Computed values

1. hexagonal lanthanum oxide in P-3m1, No. 164, tin hopping between interstitial positions, path: the lowest for long-range travel within one plane, charge +4: GGA-PBEsol (remark: a rival form or path lies close; not checked against measurements) volume of migration, defined as +∂Em/∂p 11.0 Å³, ∂Em/∂ε_biax in the (001) plane, tensile strain positive 36 meV/%, (∂Em/∂ε)_min over orientations, uniaxial stress along [100], tension positive -26 meV/%, upper limit over orientations of the slope of hopping barrier versus tensile strain, uniaxial loading along [100] 26 meV/%
2. fcc nickel, V_Ni-mediated Ru_Ni diffusion, path: the lowest for long-range travel: GGA-PBEsol (remark: a rival form or path lies close; the same calculation in RPBE missed its lab check) volume of migration, defined as +∂Em/∂p 0.7 Å³, strain derivative of the migration barrier for biaxial strain in the (111) plane (tensile positive), minimum over orientations -44 meV/%, rate of change of the diffusion barrier with equibiaxial tensile strain in the (111) plane, highest value over orientations 16 meV/%, (∂Em/∂ε)_min over orientations, uniaxial stress along [100], tension positive -87 meV/%, upper limit over orientations of the slope of hopping barrier versus tensile strain, uniaxial loading along [100] 40 meV/%
3. bixbyite yttrium oxide, gallium hopping between interstitial positions, path: the lowest for long-range travel, charge +1: r2SCAN meta-GGA (remark: a rival form or path lies close; not checked against measurements) volume of migration, defined as +∂Em/∂p 5.7 Å³, strain derivative of the migration barrier for biaxial strain in the (001) plane (tensile positive), minimum over orientations -101 meV/%, rate of change of the diffusion barrier with equibiaxial tensile strain in the (001) plane, highest value over orientations 15 meV/%, (∂Em/∂ε)_min over orientations, uniaxial stress along [110], tension positive -41 meV/%, upper limit over orientations of the slope of hopping barrier versus tensile strain, uniaxial loading along [110] 13 meV/%
4. α-quartz silica, aluminum hopping between interstitial positions, path: the lowest for long-range travel along one line, charge +3: HSE06 hybrid DFT (remark: a rival form or path lies close; not checked against measurements) volume of migration, defined as +∂Em/∂p -9.0 Å³, ∂Em/∂ε_biax in the (001) plane, tensile strain positive -1 meV/%, (∂Em/∂ε)_min over orientations, uniaxial stress along [100], tension positive -15 meV/%, upper limit over orientations of the slope of hopping barrier versus tensile strain, uniaxial loading along [100] 18 meV/%
5. fcc platinum, V_Pt-mediated Mg_Pt diffusion, path: the lowest for long-range travel: RPBE (remark: a rival form or path lies close; the same calculation in PBEsol missed its lab check) volume of migration, defined as +∂Em/∂p 3.5 Å³, strain derivative of the migration barrier for biaxial strain in the (111) plane (tensile positive), minimum over orientations -67 meV/%, rate of change of the diffusion barrier with equibiaxial tensile strain in the (111) plane, highest value over orientations -8 meV/%, (∂Em/∂ε)_min over orientations, uniaxial stress along [100], tension positive -89 meV/%, upper limit over orientations of the slope of hopping barrier versus tensile strain, uniaxial loading along [100] 40 meV/%
6. rock-salt zirconium nitride in Fm-3m, No. 225, V_N-mediated C_N diffusion, path: the lowest for long-range travel: RPBE (remark: a rival form or path lies close; not checked against measurements) volume of migration, defined as +∂Em/∂p 5.2 Å³, strain derivative of the migration barrier for biaxial strain in the (001) plane (tensile positive), minimum over orientations -367 meV/%, rate of change of the diffusion barrier with equibiaxial tensile strain in the (001) plane, highest value over orientations 1 meV/%, (∂Em/∂ε)_min over orientations, uniaxial stress along [100], tension positive -151 meV/%, upper limit over orientations of the slope of hopping barrier versus tensile strain, uniaxial loading along [100] 152 meV/%
7. wurtzite GaN in P63mc, Ge migration by the vacancy mechanism, path: the lowest for long-range travel within one plane, on Ga's site, paired with a vacancy of Ga, charge -2: GGA-PBEsol (remark: a rival form or path lies close; not checked against measurements) volume of migration, defined as +∂Em/∂p -3.9 Å³, ∂Em/∂ε_biax in the (001) plane, tensile strain positive 77 meV/%, (∂Em/∂ε)_min over orientations, uniaxial stress along [100], tension positive -24 meV/%, upper limit over orientations of the slope of hopping barrier versus tensile strain, uniaxial loading along [100] 126 meV/%
8. fcc copper, oxygen hopping between interstitial positions, path: the lowest for long-range travel: RPBE (remark: the same calculation in PBEsol missed its lab check) volume of migration, defined as +∂Em/∂p 1.9 Å³, strain derivative of the migration barrier for biaxial strain in the (111) plane (tensile positive), minimum over orientations -107 meV/%, rate of change of the diffusion barrier with equibiaxial tensile strain in the (111) plane, highest value over orientations 9 meV/%, strain derivative of the migration barrier for uniaxial stress along [100] (tensile strain positive) -3 meV/%